Simulation summary

compound	case	functional	remark	result
bare Ti(0001)	reaction NH3 → NH2* + H* (dissociative adsorption), 1.19 nm² cell	r2SCAN+rVV10	not checked against measurements; r2SCAN+rVV10's magnetism here may be an artefact	reactant adsorption energy (negative if bound) -1.00 eV; energy of the product relative to the separated reactants -2.55 eV; reaction energy at the most stable site found, from separated reactants to product -2.94 eV
fluorinated (10-10)-oriented wurtzite ZnO, fluorine areal density 11.9×10¹⁴ cm⁻²	ligand transfer F* + SiI(CH3)3 → I* + SiF(CH3)3, which hands I to a top Zn atom (originally bonded to 4 F and 1 O), surface area of 1.34 nm² per cell	rev-vdW-DF2//r2SCAN+rVV10	not checked against measurements; the surface is metastable, as it has a lower form	reactant adsorption energy before reaction (negative means binding) -0.54 eV; energy change of reaction, separated reactants to products after desorption -1.28 eV; reaction energy before product desorption, relative to the separated reactants -1.69 eV; desorption energy (E_des) of the gas-phase product 0.41 eV
2×1 reconstruction of the clean Ge(001) surface	reaction SnH4(g) → SnH3* + H* (dissociative adsorption; SnH3 goes to the Ge atom and H to the Sn atom) at neighbouring atoms of two dimers in one row (bare Ge and bare Sn), A = 2.56 nm² per surface cell	rev-vdW-DF2//r2SCAN+rVV10	not checked against measurements	reactant adsorption energy (negative if bound) -0.40 eV; energy of the product relative to the separated reactants 0.07 eV; reaction energy at the most stable site found, from separated reactants to product -1.17 eV
otherwise Cl-terminated Ge(001)-(2×1)	reaction C2H4(g) → C2H4* (addition to dangling bonds; one C atom bonds to each site) at the two atoms of one dimer (bare Ge and bare Ge), A = 2.56 nm² per surface cell	rev-vdW-DF2//r2SCAN+rVV10	not checked against measurements	reactant adsorption energy (negative if bound) -0.96 eV; energy of the product relative to the separated reactants -1.32 eV
dimerized Si(100)-(2×1) with one terminal Si-H bond per dimer atom	etch step Br2(g) → Br (held as an anion, near the surface but with no covalent bond to it) + Br (on a further Si and a further Si), with the surface's Si-Si parted (the first reaction of Br2 near the Si-Si back bond of (*Si)2(*SiH)SiBr), simulation cell of 1.18 nm²	r2SCAN+rVV10	not checked against measurements	E_ads of the reactant (negative if bound) -0.36 eV; E(product) − E(separated reactants) -0.04 eV
bare Si0.5Ge0.5(100) with buckled dimers (p(2×2))	etch step NF3(g) → F (on 1 Si) + NF2 (on 1 Ge) (NF3 breaking its N-F bond), simulation cell of 1.22 nm²	RPBE//r2SCAN+rVV10	not checked against measurements; one random arrangement of the alloy	E_ads of the reactant (negative if bound) 0.30 eV; E(product) − E(separated reactants) -3.26 eV
monoclinic HfO2(-111) bearing 2.3 terminal OH and 2.3 bridging OH per nm² (hydroxylated)	reaction O-H* + InCl3 → O-InCl2* + HCl (first ligand exchange), in-plane supercell area of 1.31 nm²	rev-vdW-DF2//r2SCAN+rVV10	not checked against measurements	E_ads before reaction (negative = bound) -2.38 eV; final-state energy with the by-product desorbed, referenced to the isolated reactants -0.46 eV; energy of reaction ΔE_r at the most favourable site studied (reactants and products both separated) -0.76 eV; ΔE (separated reactants → adsorbed products, before desorption) -0.77 eV; desorption energy E_des of the gaseous product 0.31 eV
hydroxylated m-ZrO2 ((-111)) with surface densities of 2.3 terminal OH, 2.3 bridging OH and 2.3 H2O per nm²	reaction O-H* + SiH(NMe2)3 → O-SiH(NMe2)2* + HNMe2 (first ligand exchange), A = 1.33 nm² per surface cell	ωB97M-V//r2SCAN+rVV10	not checked against measurements	reactant adsorption energy (negative if bound) -0.93 eV; energy change on going from the separated reactants to the separated products -1.16 eV; energy of reaction from isolated reactants to isolated products, at the best site identified -1.50 eV; reaction energy ΔE, separated reactants → adsorbed products (before desorption) -1.72 eV; E_des of the gaseous product 0.55 eV
bare RuO2 film surface, (110) orientation	reaction ZnEt2 → ZnEt* + Et* (dissociative adsorption), A = 1.18 nm² per surface cell	r2SCAN+rVV10	not checked against measurements; r2SCAN+rVV10's magnetism here may be an artefact	reactant adsorption energy (negative if bound) -1.69 eV; energy of the product relative to the separated reactants -2.50 eV; reaction energy at the most stable site found, from separated reactants to product -3.33 eV
a-Si3N4 with 4.3 NH2/nm² and 4.3 NH/nm²	etch step (*N)3SiF + HCl(g) → (*N)2SiClF + *NH (HCl breaking the Si-N back bond), at the silicon atom that originally has one 1.60 Å Si-F bond and 1.73, 1.76 and 1.78 Å Si-N bonds, losing the 1.73 Å bond, 1.16 nm² per cell	r2SCAN+rVV10	not checked against measurements; a proton is already shared or passed in the adsorbed state; one patch of a glass that a learned potential made; one site of one small amorphous model; the surface is metastable, as it has a lower form	E_ads of the reactant (negative if bound) -1.13 eV
hydroxylated α-cristobalite SiO2(101) with 4.9 single silanols per nm²	reaction O-Co(C5H5)* + H2 → O-CoH* + CpH (co-reactant's ligand exchange; following O-H* + CoCp2 → O-Co(C5H5)* + CpH; the grafted Co is bonded to one O and one OH of the surface), A = 1.63 nm² per surface cell	rev-vdW-DF2//r2SCAN+rVV10	not checked against measurements; its electronic state is in doubt; the reference surface isn't in its lowest form	reactant adsorption energy (negative if bound) -0.43 eV; energy change on going from the separated reactants to the separated products 1.80 eV; reaction energy ΔE, separated reactants → adsorbed products (before desorption) 0.16 eV
otherwise clean GaAs(111)A-2×2	reaction AsH2C(CH3)3(g) + Cl* → AsHC(CH3)3* + HCl(g) (exchange with a surface group; the molecule's H atom bonds to the surface group's Cl atom, and the rest of the molecule stays on the surface) at a surface Ga atom, As-H at a neighbouring site, 1.66 nm² periodic surface cell	r2SCAN+rVV10	not checked against measurements	reactant adsorption energy (negative if bound) -1.01 eV; energy change on going from the separated reactants to the separated products 0.86 eV; reaction energy ΔE, separated reactants → adsorbed products (before desorption) 0.61 eV; E_des of the gaseous product 0.25 eV
single-layer MoS2 with one upper-sublayer S vacancy per 16 upper-sublayer S atoms	etch step PF3(g) → F (on 2 Mo) + PF2 (near the surface, with no covalent bond to it) (PF3 breaking its P-F bond), simulation cell of 1.40 nm²	r2SCAN+rVV10	not checked against measurements	E_ads of the reactant (negative if bound) -0.25 eV; E(product) − E(separated reactants) 0.91 eV
fluorinated α-Al2O3(0001), with 15.3 F per nm²	ligand transfer F* + AlH(CH3)2 → H* + AlF(CH3)2, which hands H to a top Al atom (originally bonded to 3 O and 3 F), 1.37 nm² cell	r2SCAN+rVV10	not checked against measurements	reactant adsorption energy before reaction (negative means binding) -0.39 eV; energy change of reaction, separated reactants to products after desorption 0.25 eV; reaction energy before product desorption, relative to the separated reactants -0.15 eV; desorption energy (E_des) of the gas-phase product 0.40 eV
clean AlN(10-10) surface	reaction SiH2Cl2(g) → SiH2Cl* + Cl* (dissociative adsorption; SiH2Cl goes to the N atom and Cl to the Al atom) at two bonded surface atoms (bare Al and bare N), in-plane supercell area of 1.23 nm²	RPBE//r2SCAN+rVV10	not checked against measurements	E_ads before reaction (negative = bound) -2.67 eV
TiN(111) capped by a complete NH layer occupying the next N layer's sites	reaction N-H* + Zr(NMe2)4 → N-Zr(NMe2)3* + HNMe2 (first ligand exchange), A = 0.93 nm² per surface cell	RPBE//r2SCAN+rVV10	not checked against measurements	reactant adsorption energy (negative if bound) 0.80 eV; energy change on going from the separated reactants to the separated products 0.82 eV; energy of reaction from isolated reactants to isolated products, at the best site identified 0.58 eV; reaction energy ΔE, separated reactants → adsorbed products (before desorption) 2.19 eV; E_des of the gaseous product -1.37 eV
bare β-Mo2N(001)	etch step HF(g) → F (on 1 Mo) + H (on 1 N) (HF splitting its H-F bond, starting over Mo and N), 1.44 nm² cell	r2SCAN+rVV10	not checked against measurements; its electronic state is in doubt; r2SCAN+rVV10's magnetism here may be an artefact; the surface is metastable, as it has a lower form	reactant adsorption energy before reaction (negative means binding) -0.52 eV; E(product) − E(separated reactants) -1.29 eV
otherwise unpassivated InSb(110) surface	reaction H2(g) + Cl* → H* + HCl(g) (exchange with a surface group; the molecule's H atom bonds to the surface group's Cl atom, and the rest of the molecule stays on the surface) at a surface In atom, Sb-H at a neighbouring site, 1.80 nm² periodic surface cell	rev-vdW-DF2//r2SCAN+rVV10	not checked against measurements	reactant adsorption energy (negative if bound) -0.07 eV; energy change on going from the separated reactants to the separated products 1.27 eV; reaction energy ΔE, separated reactants → adsorbed products (before desorption) 0.85 eV; E_des of the gaseous product 0.42 eV
zinc-blende ZnS(110), one H2S per top Zn site, one third split into SH and H	reaction S-H* + AlMe3 → S-AlMe2* + CH4 (first ligand exchange), A = 1.22 nm² per surface cell	rev-vdW-DF2//r2SCAN+rVV10	not checked against measurements; the reference surface relaxed to a lower form	reactant adsorption energy (negative if bound) -0.86 eV; energy change on going from the separated reactants to the separated products -2.33 eV; reaction energy ΔE, separated reactants → adsorbed products (before desorption) -2.50 eV; E_des of the gaseous product 0.16 eV
5-coordinated surface site of GaF3 (01-12)	ligand transfer F* + BCl3 → Cl* + BFCl2, which hands Cl to a top Ga atom (originally bonded to 5 F; already with 1 Cl in place of as many F), surface area of 2.01 nm² per cell	HSE06-D3(BJ)//r2SCAN+rVV10	not checked against measurements	reactant adsorption energy before reaction (negative means binding) -1.08 eV
4H-SiC(0001) passivated by one OH per top Si atom	reaction O-H* + InMe3 → O-InMe2* + CH4 (first ligand exchange), in-plane supercell area of 0.98 nm²	HSE06-D3(BJ)//r2SCAN+rVV10	not checked against measurements; on the hexagonally stacked one of this polytype's two terraces	E_ads before reaction (negative = bound) -0.72 eV; final-state energy with the by-product desorbed, referenced to the isolated reactants -1.68 eV; ΔE (separated reactants → adsorbed products, before desorption) -1.87 eV; desorption energy E_des of the gaseous product 0.18 eV
bare gold (111) facet	etch step SF6(g) → F (on 2 Au) + SF5 (on 2 Au), where the SF5 is held only through its F, with no bond from its S to the surface (SF6 breaking its S-F bond), surface area of 1.16 nm² per cell	rev-vdW-DF2//r2SCAN+rVV10	not checked against measurements	reactant adsorption energy before reaction (negative means binding) -0.17 eV; E(product) − E(separated reactants) 0.13 eV
hydroxylated anatase TiO2(001) with 4.7 terminal OH/nm²	reaction O-Ti(OtBu)3* + H2O → O-Ti(OH)(OtBu)2* + tBuOH (co-reactant's ligand exchange; following O-H* + Ti(OtBu)4 → O-Ti(OtBu)3* + tBuOH; the grafted Ti is bonded to one O and one OH of the surface), A = 1.28 nm² per surface cell	RPBE//r2SCAN+rVV10	not checked against measurements	reactant adsorption energy (negative if bound) -0.45 eV; energy change on going from the separated reactants to the separated products -0.34 eV; energy of reaction from isolated reactants to isolated products, at the best site identified -0.05 eV; reaction energy ΔE, separated reactants → adsorbed products (before desorption) 0.33 eV; E_des of the gaseous product -0.68 eV
InF3(01-12) surface	ligand transfer F* + SiCl4 → Cl* + SiFCl3, which hands Cl to a top In atom (originally bonded to 6 F; already with 2 Cl in place of as many F), surface area of 1.17 nm² per cell	rev-vdW-DF2//r2SCAN+rVV10	not checked against measurements	reactant adsorption energy before reaction (negative means binding) -0.32 eV